Calculated properties

| formula | symmetry | system | functional | result |
|---|---|---|---|---|
| NbRbB2O6 | Pmn21 | p-type transport | HSE06 + SOC | thermopower S with 1e+18 carriers/cm³ at 900 K 792 uV/K; thermopower S with 1e+19 carriers/cm³ at 900 K 594 uV/K; thermopower S with 1e+20 carriers/cm³ at 900 K 395 uV/K; thermopower S with 1e+21 carriers/cm³ at 900 K 195 uV/K |
| Tb3FeGaS7 | P63 | at 300 K | r2SCAN | phononic part of the thermal conductivity for heat flow along the crystallographic a axis 0.66 W/(m·K); κ_L along b 0.66 W/(m·K); κ_lat (c axis) 1.2 W/(m·K) |
| TaRhNiO6 | P42nm | T/K = 300 | r2SCAN+U | phononic part of the thermal conductivity for heat flow along the crystallographic a axis 5.8 W/(m·K); κ_L along b 5.8 W/(m·K); κ_lat (c axis) 6.7 W/(m·K) |
| Rb2SnSbH | P21/m | at 300 K | r2SCAN+rVV10 | phonon frequency below which 50% of the heat is carried for a grain size of 100 nm 34 cm^-1; phonon frequency below which 90% of the heat is carried for a grain size of 100 nm 68 cm^-1 |